Simulation summary

PBEsol+DMFT at 600 K predicts that Ag<sub>2</sub>BiNi<sub>2</sub>V<sub>2</sub>O<sub>8</sub>(AsO<sub>4</sub>) (space group I4<sub>1</sub>/acd) (double counting: following, kelvin: 600) has a percentage of magnetic-ion-derived states at the poorer edge of the DMFT gap E<sub>g</sub>, reported as 0 if E<sub>g</sub> is zero or set by a wide band of 0.00 %. r2SCAN+DMFT at 600 K with a fixed double counting gives BaOs<sub>2</sub>B<sub>2</sub> (space group I4/mmm) (double counting: fixed, kelvin: 600) a percentage of magnetic-ion-derived states at the poorer edge of the DMFT gap E<sub>g</sub>, reported as 0 if E<sub>g</sub> is zero or set by a wide band of 0.00 %. r2SCAN+DMFT at 600 K gives Na<sub>2</sub>PbNiO<sub>4</sub> (space group C2/c) (double counting: following, kelvin: 600) a percentage of magnetic-ion-derived states at the poorer edge of the DMFT gap E<sub>g</sub>, reported as 0 if E<sub>g</sub> is zero or set by a wide band of 1 %. r2SCAN+DMFT at 600 K predicts that cubic perovskite BaNbO3 (space group Pm-3m) (double counting: following, kelvin: 600) has a percentage of magnetic-ion-derived states at the poorer edge of the DMFT gap E<sub>g</sub>, reported as 0 if E<sub>g</sub> is zero or set by a wide band of 0.00 %. PBEsol+DMFT at 600 K gives CaV<sub>2</sub>O<sub>4</sub> (space group P2<sub>1</sub>) (double counting: following, kelvin: 600) a percentage of magnetic-ion-derived states at the poorer edge of the DMFT gap E<sub>g</sub>, reported as 0 if E<sub>g</sub> is zero or set by a wide band of 0.00 %. r2SCAN+DMFT at 600 K with a fixed double counting gives Cr<sub>5</sub>Si<sub>3</sub> (space group I4/mcm) (double counting: fixed, kelvin: 600) a percentage of magnetic-ion-derived states at the poorer edge of the DMFT gap E<sub>g</sub>, reported as 0 if E<sub>g</sub> is zero or set by a wide band of 0.00 %. r2SCAN+DMFT at 600 K predicts that BeCr<sub>2</sub>S<sub>4</sub> (space group Fd-3m) (double counting: following, kelvin: 600) has a percentage of magnetic-ion-derived states at the poorer edge of the DMFT gap E<sub>g</sub>, reported as 0 if E<sub>g</sub> is zero or set by a wide band of 63 %. PBEsol+DMFT at 600 K gives 2H-CuFeO2 (space group P63/mmc) (double counting: following, kelvin: 600) a percentage of magnetic-ion-derived states at the poorer edge of the DMFT gap E<sub>g</sub>, reported as 0 if E<sub>g</sub> is zero or set by a wide band of 8 %. r2SCAN+DMFT at 600 K gives SrCuO<sub>2</sub> (space group Cmcm) (double counting: following, kelvin: 600) a percentage of magnetic-ion-derived states at the poorer edge of the DMFT gap E<sub>g</sub>, reported as 0 if E<sub>g</sub> is zero or set by a wide band of 44 %. r2SCAN+DMFT at 600 K predicts that TbCuO<sub>3</sub> (space group Pnma) (double counting: following, kelvin: 600) (remark: 4f levels left out) has a percentage of magnetic-ion-derived states at the poorer edge of the DMFT gap E<sub>g</sub>, reported as 0 if E<sub>g</sub> is zero or set by a wide band of 0.00 %. r2SCAN+DMFT at 600 K with a fixed double counting predicts that V<sub>5</sub>WSi<sub>2</sub> (space group P-4m2) (double counting: fixed, kelvin: 600) has a percentage of magnetic-ion-derived states at the poorer edge of the DMFT gap E<sub>g</sub>, reported as 0 if E<sub>g</sub> is zero or set by a wide band of 0.00 %.